crystal & space group & system & functional & remark & result \\
\hline
β-Si3N4(0001) with surface Si-H and NH densities of 6.0 and 6.0 nm⁻² & - & etch step (*N)2(*NH)SiH + HCl(g) → (*N)2SiHCl···*NH2 (HCl adding across the Si-N back bond (to *NH)), 1.50 nm² surface cell & HSE06-D3(BJ)//r2SCAN+rVV10 & not checked against measurements & adsorption energy before reaction (negative if bound) -0.33 eV \\
amorphous phase of In-Ga-Zn-O with 2:1:2 cation stoichiometry & - & metal with a share of the trapped electrons at an O vacancy (charge 0) & r²SCAN & such values missed their lab check, which had only other elements; a learned potential made the glass; some sites may ionize in a larger cell & size of the quadrupole coupling C_Q of ¹¹⁵In (mean over 20 sites where that is In) 202 MHz; size of the quadrupole coupling C_Q of ¹¹⁵In (lowest of 20 sites where that is In) 67 MHz; size of the quadrupole coupling C_Q of ¹¹⁵In (highest of 20 sites where that is In) 368 MHz; scatter (1σ) of the size of the quadrupole coupling C_Q of ¹¹⁵In (over 20 sites where that is In) 90 MHz; size of the quadrupole coupling C_Q of ¹¹⁵In (mean over the 3 sites where it's bonded to 3 O) 313 MHz; size of the quadrupole coupling C_Q of ¹¹⁵In (mean over the 12 sites where it's bonded to 4 O) 196 MHz \\
zinc telluride & F-43m & (112) APB, after in-plane rigid-body translation from the ideal structure, average of two inequivalent boundaries & LDA on r2SCAN geometries & not checked against measurements; an electronic state is unsure & fault energy 1318 mJ/m² \\
hexagonal La2O3(0001), clean at the outset, after O→Cl exchange of 7.5 O per nm² with 2 Cl per O removed & - & removal of one surface atom as LaCl3(g), 1.20 nm² surface cell & RPBE//r2SCAN+rVV10 & not checked against measurements; a rebuilt layer, which a real surface needn't reach; an upper bound & removal energy (at the easiest site found, with any ligands taken from the surface) 2.95 eV \\
wurtzite gallium(III) nitride & - & Fe-vacancy pair (Fe_Ga–V_N), total magnetic moment 4 μB for q = 0 and 3 μB for q = -1 & HSE06 & a real capture probably passes through an excited state; such barriers missed their lab check, and real ones can be far lower & classical capture barrier from the configuration-coordinate curves (electron capture at charge 0) 0.03 eV; Marcus capture barrier (electron capture at charge 0) 0.03 eV; classical capture barrier from the configuration-coordinate curves (hole capture at charge -1) 1.25 eV; Marcus capture barrier (hole capture at charge -1) 0.92 eV \\
TaI5 adsorbed on Si-terminated TaSi2(10-12) with 11.8 × 10¹⁴ atoms/cm² of predeposited Si & - & surface cell area 1.53 nm² & rev-vdW-DF2 & this method missed its lab check on clean surfaces; an adsorbed state may be short-lived; the clean surface was searched harder than the layer & change in adsorption energy from the clean surface (positive if weaker) 0.69 eV \\
layered hexagonal AlN (layers constrained to be planar) doped with 6.25% Mg on the cation sublattice and charge-compensated by 2.08% vacancies on the N sublattice & - & fully relaxed, single Al45Mg3N47 SQS & r²SCAN & not checked against measurements & lattice constant a 3.320 Å; lattice constant c 4.137 Å \\
gaseous RuCpCl(CO) & - & name: carbonylchloro(cyclopentadienyl)ruthenium & G0W0@ωB97X-D3(BJ)//ωB97X-D3(BJ) & not checked against measurements & binding energy of occupied level 1 (counted from the highest, with levels of like energy grouped) 8.3 eV; binding energy of occupied level 2 (counted from the highest, with levels of like energy grouped) 8.6 eV; binding energy of occupied level 3 (counted from the highest, with levels of like energy grouped) 8.8 eV; binding energy of occupied level 4 (counted from the highest, with levels of like energy grouped) 10.3 eV; binding energy of occupied level 5 (counted from the highest, with levels of like energy grouped) 10.4 eV; binding energy of occupied level 6 (counted from the highest, with levels of like energy grouped) 10.9 eV \\
zinc-blende indium(III) phosphide & F-43m & Ga at the P position, charge +3, spin 1/2, about Cs symmetry, nucleus: Ga with 1 P at 2.67 Å and 3 In at 2.78 to 3.02 Å, part of the defect and with the most spin & r2SCAN on HSE06 geometries & this charge is never the stable one & net spin on the atom (in its Voronoi cell) 0.266 electrons \\
short-circuited RuAl(110)/Hf0.5Zr0.5O2(001)/RuAl(110) capacitor with a ferroelectric Pca2_1 film & - & 8 cation planes thick, ordered alloy, CsCl-type RuAl strained to fit the film, abrupt single-domain model, polarization counted from cubic fluorite, with 1/2 O removed and 1/2 F added for each outermost cation at its top interface, polarized toward the top interface, at the interface that the polarization points toward & r2SCAN+rVV10 & not checked against measurements; the film reconstructed here & areal density of contacts from the film's O to the electrode's Al 1.3 per nm²; shortest length of contacts from the film's O to the electrode's Al 2.05 Å; mean length of contacts from the film's O to the electrode's Al 2.05 Å; areal density of contacts from the film's O to the electrode's Ru 3.8 per nm²; shortest length of contacts from the film's O to the electrode's Ru 2.15 Å; mean length of contacts from the film's O to the electrode's Ru 2.30 Å \\
Σ59 (553)[1-10] symmetric tilt grain boundary in fcc Cu & - & uniaxial tension normal to the boundary at 0 K, in-plane lattice fixed, 50-site bicrystal, narrowest width 2.5 Å, boundary spacing 12 Å, 450 eV plane-wave cutoff, strain relative to the clean bicrystal's length & r²SCAN & not fully relaxed & radius of the largest void, to the nearest nucleus (at 15% strain) 3.2 Å; largest lateral slip between neighbouring atoms (at 15% strain) 2.0 Å \\
freestanding ZrO2 membrane with (001) faces and 6 cation layers, derived from the polar oIII polymorph (Pca2_1) & - & polar direction c, strained -1.5% along both in-plane directions, no surface passivation, sides designated by the polarization of the bulk-truncated slab & r2SCAN+rVV10 & not checked against measurements; the film left that phase as it relaxed, and what it became depends on the search & excess stress per face along the cell's 4.99 Å edge (positive if tensile) 1.54 N/m; excess stress per face perpendicular to the cell's 4.99 Å edge (positive if tensile) 6.30 N/m; magnitude of the shear excess stress per face along the cell's 4.99 Å edge 5.15 N/m \\
wurtzite AlN & P63mc & Ge on Al's site next to S on N's site, charge -1, spin 1/2, about Cs symmetry, nucleus: Al with 4 N at 1.86 to 1.91 Å, 4.79 Å from the atom with the most spin, mean of 3 alike & DD-PBE0 on HSE06 geometries & - & net spin on the atom (in its Voronoi cell) 0.005 electrons \\
the reaction AlH(CH3)2* → AlH(CH3)* + CH3* on Al/Ni-terminated NiAl(110) precovered with 1.2 iPr-dad per nm² & - & 1.64 nm² cell, iPr-dad: 1,4-diisopropyl-1,4-diazabutadiene & r2SCAN+rVV10//rev-vdW-DF2 & the same calculation in rev-vdW-DF2 missed its lab check on clean surfaces' barriers; the clean surface's cell may differ in width & energy of the transition state less that on the clean surface, both relative to the gas 0.12 eV \\
monoclinic gallium(III) oxide & - & Ca-Li pair (Ca_Ga–Li_Ga), charge 0, spin 1/2, on the Ga site with 4 O at a mean 1.84 Å and the Ga site with 6 O at a mean 2.00 Å, about C1 symmetry, nucleus: Li with 4 O at 1.77 to 2.29 Å, part of the defect, 2.47 Å from the atom with the most spin & HSE06 & - & principal ⁷Li hyperfine value (smallest in size) 3.12 MHz; principal ⁷Li hyperfine value (middle in size) -3.48 MHz; principal ⁷Li hyperfine value (largest in size) -3.72 MHz \\
alpha-germanium & - & N-vacancy pair (N_Ge–V_Ge), lattice parameters fixed at measured values, defect charge 0, total spin 1/2, approximate point group Cs & HSE06 & probably depends on the cell's size; sensitive to the k-mesh & net spin on all the Ge atoms 1.00 electrons; net spin on all the N atoms 0.00 electrons \\